First-principles data

Compound, Case, Method, Remark, Result
single-silanol-terminated (101) surface of α-cristobalite SiO2 with a hydroxyl density of 4.9 nm⁻², "etch step (*CH2)SiF2(CH3) + H2O(g) → *CH3 + SiF2(CH3)(OH)(g) (H2O breaking the last Si-C back bond), 1.63 nm² surface cell", RPBE//r²SCAN+rVV10, r2SCAN+rVV10 missed its lab check on barriers, activation barrier relative to the adsorbed reactants 2.40 eV; saddle-point energy relative to the separated-reactant asymptote 2.08 eV; E(TS) − E(adsorbed products) 2.89 eV
Si(100)-(2×1):H with one H per dimer atom, "reaction Hf(MeCp)2Me(OMe) → Hf(MeCp)2(OMe)* + Me* (opening one of the surface's Si-Si bonds; Hf(MeCp)2Me(OMe) = methoxo(methyl)bis(methylcyclopentadienyl)hafnium), 1.18 nm² supercell", r²SCAN+rVV10, "this method missed its lab check on barriers; from a constrained structure, not a true saddle", activation energy from the adsorbed state 1.38 eV; ΔE‡ relative to the separated reactants 0.70 eV
β-Si3N4(0001) slab carrying 6.0 OH and 6.0 NH surface groups per nm², "reaction O-H* + Ru(chd)(CO)3 → O-Ru(CO)3(chd·H)* (Ru(chd)(CO)3 = tricarbonyl(1,3-cyclohexadiene)ruthenium), 1.50 nm² supercell", optB88-vdW//r²SCAN+rVV10, r2SCAN+rVV10 missed its lab check on barriers; a lower path may exist; the slab has a lower form, activation energy from the adsorbed state 1.17 eV; ΔE‡ relative to the separated reactants 0.40 eV
Si0.5Ge0.5(100)(2×1) at 1 ML Cl coverage (one Cl on each dimer atom), "reaction Cl* + SiHCl3 → H* + SiCl4, 1.22 nm² supercell", HSE06-D3(BJ)//r²SCAN+rVV10, r2SCAN+rVV10 missed its lab check on barriers; one random arrangement of the alloy, activation energy from the adsorbed state 1.75 eV; ΔE‡ relative to the separated reactants 1.39 eV
W(110) (clean surface), "reaction C4H11OSi* → CH3* + C3H8OSi* at a full inhibitor layer of methoxytrimethylsilane (bound by SiMe3(OMe) → SiC4H11O* + ½ H2; 2.7 per nm²), 1.48 nm² supercell", r²SCAN+rVV10, this method missed its lab check on layers' densities and losses; other bonds change too; some of the layer's molecules broke further as it was packed, activation energy E_a 1.12 eV
clean Si(001)-2×1, "reaction S (adatom) + Si (top layer) → S (top layer) + Si (adatom) (an adatom's exchange into the top layer), 2.36 nm² cell", r²SCAN+rVV10, not checked against measurements; a bare dimer is flat rather than buckled in some state; its electronic state is in doubt, "barrier height 2.01 eV; reverse barrier height E_b,rev 0.86 eV"
NH-terminated TiN(111) (a full NH monolayer on the sites of the next N layer), "reaction N-H* + Hf(NMe2)4 → N-Hf(NMe2)3* + HNMe2 (Hf(NMe2)4 = tetrakis(dimethylamido)hafnium), 0.93 nm² supercell", optB88-vdW//r²SCAN+rVV10, r2SCAN+rVV10 missed its lab check on barriers; crowded by its periodic images, activation energy from the adsorbed state 0.82 eV; ΔE‡ relative to the separated reactants -0.29 eV
clean AlN(10-10) surface, "reaction Zn (adatom) + Al (top layer) → Zn (top layer) + Al (adatom) (an adatom's exchange into the top layer), 1.23 nm² surface cell", rev-vdW-DF2//r²SCAN+rVV10, not checked against measurements, "barrier height 2.26 eV; reverse barrier height E_b,rev 0.65 eV"